DFT results

gas-phase dissociation nacnac⁺ (rearranged) → CH3NC(CH3)CHC(CH3)NCH2⁺ + H, parent molecule: the neutral radical of the N,N'-dimethyl-2,4-pentanediiminato ligand by ωB97M-V//ωB97X-D3(BJ) (remark: not checked against measurements) → ΔE_diss(0 K) 5.10 eV
Ir(111) with one fcc-bound O atom per four top-layer Ir atoms (2×2 periodicity), C atom (in C9H15Pt; bonded to 3 H and Pt; 4.0 Å above the adsorbate-free surface's top heavy atom; one of 2 alike) of the adsorbed product of the step Pt(MeCp)Me3 → C9H15Pt* + H* (Pt(MeCp)Me3 dissociates at a C-H bond of the ring's methyl), coverage 0.98 × 10¹⁴ cm⁻² by r2SCAN+rVV10 (remark: the product may have lower forms) → interatomic distance between bonded C and H atoms 1.09 Å, interatomic distance between bonded C and Pt atoms 2.05 Å